At the RPBE level, Ge at the Σ5 (001) twist grain boundary in fcc Cu (areal solute density 1/0.64 nm⁻²) (remark: the same calculation in r2SCAN missed its lab check) shows a segregation energy from a substitutional site in bulk Cu (negative if bound) (most stable site) of -0.21 eV.